DFT results

With r2SCAN+rVV10 and r2SCAN, we obtain for In$_2$S$_5$ (Cc, No. 9) a frequency of the most intense Raman mode of 236 cm-1, a percentage share of the strongest Raman line in the spectrum's area of 11, a scattering efficiency of the strongest Raman line of 1000 ×10⁻⁹ per cm per sr, a Raman scattering efficiency dS/dΩ summed over all modes of 9800 ×10⁻⁹ per cm per sr and an average electronic contribution to the dielectric constant of 6.56.

With r2SCAN, we obtain for Sc$_2$ZrN$_3$ (Immm, No. 71) an electron-phonon resistivity at 300 K of 11.0 micro-ohm cm.

Calculations on Ce$_2$Si$_2$O$_7$ (cerium disilicate) (P2$_1$/c, No. 14) with r2SCAN+U (remark: without LO-TO splitting) yield a top zone-centre optical mode of 1095 cm-1.

With r2SCAN, we obtain for Ca3In2P4 (Pnnm) a d$_{NN}$(In–P) of 2.56 Å and a d$_{NN}$(Ca–P) of 2.86 Å.